| formula | symmetry | method | anisotropic Eliashberg Tc [K] | lab value |
|---|---|---|---|---|
| In4SbS3 | I4/mmm | anisotropic Eliashberg theory in PBEsol | 7.8 | - |
| Ca3Al2GeAs | Imm2, No. 44 | anisotropic Eliashberg theory in PBEsol | 5.4 | - |
| Ba3Pd6In5 | Immm, No. 71 | anisotropic Eliashberg theory in PBEsol | 0.5 | - |
| Lu3SeS2 | P-3m1, No. 164 | anisotropic Eliashberg theory in PBEsol | 3.7 | - |
| Pb2La4Cl3 | P-3m1 | anisotropic Eliashberg theory in PBEsol | 0.2 | - |
| BaIn5 | P6/mmm, No. 191 | anisotropic Eliashberg theory in PBEsol | 3.6 | - |
| Sc4RuAl3 | Im-3m, No. 229 | anisotropic Eliashberg theory in PBEsol | 12.5 | - |
| YRuB2 | Pnma, No. 62 | anisotropic Eliashberg theory in PBEsol | 18.3 | superconducting temperature = 7.7 K (LuRuB2 type) |
| Sc3GaN2 | P63/mmc, No. 194 | anisotropic Eliashberg theory in PBEsol | 6.7 | - |
| 1T-ZrTe2 | P-3m1 | anisotropic Eliashberg theory in PBEsol | 0.3 | - |
| Ti2CH | R-3m, No. 166 | anisotropic Eliashberg theory in PBEsol | 2.4 | - |
| Zr5N6 | C2/m, No. 12 | anisotropic Eliashberg theory in PBEsol | 7.9 | - |